Calculated properties

- diamond cubic elemental silicon (Fd-3m), substitutional C paired with substitutional Al, charge -1, C3v symmetry, atom: the defect's C, with 3 Si and 1 Al as neighbours: r2SCAN largest wavenumber from the one-atom partial Hessian (rest of the lattice frozen) 585 cm⁻¹, Einstein wavenumber along the intermediate principal axis (all other atoms fixed) 580 cm⁻¹, single-atom vibrational frequency in the softest direction with all other atoms frozen 543 cm⁻¹
- monoclinic hafnium dioxide (P2_1/c), interstitial N atom paired with an interstitial H atom, charge +2, C1 symmetry, atom: the defect's N, with 1 H, 2 O and 3 Hf as neighbours: r2SCAN (remark: the structure may be metastable in r2SCAN) largest wavenumber from the one-atom partial Hessian (rest of the lattice frozen) 1023 cm⁻¹, Einstein wavenumber along the intermediate principal axis (all other atoms fixed) 746 cm⁻¹, single-atom vibrational frequency in the softest direction with all other atoms frozen 687 cm⁻¹
- 4H-SiC (P63mc), vanadium (V, which isn't a vacancy) on Si's site next to interstitial F, 4H polytype, charge +1, Cs symmetry, atom: the defect's F, with 1 C and 1 V as neighbours: PBEsol at r2SCAN's lattice (remark: further local modes may be missing) largest wavenumber from the one-atom partial Hessian (rest of the lattice frozen) 738 cm⁻¹
- alpha-quartz silicon(IV) oxide, O interstitial paired with As incorporated on the Si sublattice, charge -1, C1 symmetry, atom: the defect's O, with 1 Si and 1 As as neighbours: RPBE at r2SCAN's lattice ωE (stiffest axis, all other atoms clamped, 72-site cell, 1 k-point) 682 cm⁻¹
- indium gallium zinc oxide (P2/m), N incorporated on the O sublattice, Ga and Zn ordered in rows, charge -1, Cs symmetry, atom: the defect's N, with 2 Ga and 2 Zn as neighbours: r2SCAN largest wavenumber from the one-atom partial Hessian (rest of the lattice frozen) 715 cm⁻¹, Einstein wavenumber along the intermediate principal axis (all other atoms fixed) 651 cm⁻¹, single-atom vibrational frequency in the softest direction with all other atoms frozen 466 cm⁻¹
- ordered Hf0.5Zr0.5O2 (Pc), interstitial H atom paired with Ga incorporated on the Hf sublattice, polar orthorhombic phase, Hf and Zr in alternate (001) planes, charge -2, C1 symmetry, atom: the defect's H, with 1 Zr, 2 Hf and 5 O as neighbours: r2SCAN (remark: the structure may be metastable in r2SCAN) largest wavenumber from the one-atom partial Hessian (rest of the lattice frozen) 1519 cm⁻¹, Einstein wavenumber along the intermediate principal axis (all other atoms fixed) 1361 cm⁻¹, single-atom vibrational frequency in the softest direction with all other atoms frozen 1079 cm⁻¹
- β-Ga2O3 (C2/m), interstitial O, charge -2, Cs symmetry, atom: the defect's O, with 4 Ga and 3 O as neighbours: r2SCAN largest wavenumber from the one-atom partial Hessian (rest of the lattice frozen) 520 cm⁻¹, Einstein wavenumber along the intermediate principal axis (all other atoms fixed) 465 cm⁻¹, single-atom vibrational frequency in the softest direction with all other atoms frozen 401 cm⁻¹, ωE (stiffest axis, all other atoms clamped, 80-site cell, 1 k-point) 515 cm⁻¹
- C (Fd-3m), Si on C's site next to interstitial H, charge +1, C1 symmetry, atom: the defect's H, with 2 C as neighbours: r2SCAN largest wavenumber from the one-atom partial Hessian (rest of the lattice frozen) 3106 cm⁻¹, Einstein wavenumber along the intermediate principal axis (all other atoms fixed) 1386 cm⁻¹, single-atom vibrational frequency in the softest direction with all other atoms frozen 520 cm⁻¹
- beta-trisilicon tetranitride, O incorporated on the N sublattice paired with C incorporated on the Si sublattice, charge -1, C1 symmetry, atom: the defect's O, with 2 Si as neighbours: r2SCAN largest wavenumber from the one-atom partial Hessian (rest of the lattice frozen) 924 cm⁻¹, Einstein wavenumber along the intermediate principal axis (all other atoms fixed) 501 cm⁻¹, single-atom vibrational frequency in the softest direction with all other atoms frozen 319 cm⁻¹
- monoclinic zirconium oxide, Ti incorporated on the Zr sublattice paired with Si incorporated on the Zr sublattice, charge 0, C1 symmetry, atom: the defect's Si, with 4 O and 1 Ti as neighbours: r2SCAN (remark: the structure may be metastable in r2SCAN) largest wavenumber from the one-atom partial Hessian (rest of the lattice frozen) 645 cm⁻¹, Einstein wavenumber along the intermediate principal axis (all other atoms fixed) 627 cm⁻¹, single-atom vibrational frequency in the softest direction with all other atoms frozen 512 cm⁻¹
- diamond-cubic Ge (Fd-3m), Sb on Ge's site next to interstitial H, at the measured lattice, charge 0, C3v symmetry, atom: the defect's H, with 1 Ge as neighbours: r2SCAN (remark: the cell may be too small) largest wavenumber from the one-atom partial Hessian (rest of the lattice frozen) 1721 cm⁻¹, Einstein wavenumber along the intermediate principal axis (all other atoms fixed) 755 cm⁻¹, single-atom vibrational frequency in the softest direction with all other atoms frozen 753 cm⁻¹
- zinc-blende Si0.5Ge0.5, interstitial H atom paired with an interstitial H atom, an ordered alloy, charge 0, C2v symmetry, atom: one of the defect's two H, with 1 H as neighbours: r2SCAN largest wavenumber from the one-atom partial Hessian (rest of the lattice frozen) 2798 cm⁻¹, Einstein wavenumber along the intermediate principal axis (all other atoms fixed) 517 cm⁻¹, single-atom vibrational frequency in the softest direction with all other atoms frozen 446 cm⁻¹
- 2H-MoS2 (P63/mmc), O on S's site next to interstitial H, 2H polytype, at the measured lattice, charge +1, C3v symmetry, atom: the defect's O, with 1 H and 3 Mo as neighbours: r2SCAN largest wavenumber from the one-atom partial Hessian (rest of the lattice frozen) 994 cm⁻¹, Einstein wavenumber along the intermediate principal axis (all other atoms fixed) 463 cm⁻¹, single-atom vibrational frequency in the softest direction with all other atoms frozen 460 cm⁻¹
- sinoite (disilicon dinitride oxide), interstitial H atom, charge +1, C1 symmetry, atom: the defect's H, with 1 N as neighbours: r2SCAN largest wavenumber from the one-atom partial Hessian (rest of the lattice frozen) 3154 cm⁻¹, Einstein wavenumber along the intermediate principal axis (all other atoms fixed) 1116 cm⁻¹, single-atom vibrational frequency in the softest direction with all other atoms frozen 1096 cm⁻¹
- wurtzite gallium mononitride (P6_3mc), interstitial H atom paired with Sc incorporated on the Ga sublattice, charge +1, Cs symmetry, atom: the defect's H, with 1 N as neighbours: r2SCAN largest wavenumber from the one-atom partial Hessian (rest of the lattice frozen) 3232 cm⁻¹, Einstein wavenumber along the intermediate principal axis (all other atoms fixed) 992 cm⁻¹, single-atom vibrational frequency in the softest direction with all other atoms frozen 949 cm⁻¹
- alpha-aluminium oxide (R-3c), O interstitial paired with Hf incorporated on the Al sublattice, charge +1, C1 symmetry, atom: the defect's O, with 1 O, 1 Al and 1 Hf as neighbours: r2SCAN largest wavenumber from the one-atom partial Hessian (rest of the lattice frozen) 867 cm⁻¹, Einstein wavenumber along the intermediate principal axis (all other atoms fixed) 673 cm⁻¹, single-atom vibrational frequency in the softest direction with all other atoms frozen 414 cm⁻¹
- zinc-blende indium monophosphide (F-43m), interstitial H atom paired with C incorporated on the P sublattice, charge 0, C3v symmetry, atom: the defect's C, with 1 H and 3 In as neighbours: r2SCAN largest wavenumber from the one-atom partial Hessian (rest of the lattice frozen) 848 cm⁻¹, Einstein wavenumber along the intermediate principal axis (all other atoms fixed) 549 cm⁻¹, single-atom vibrational frequency in the softest direction with all other atoms frozen 549 cm⁻¹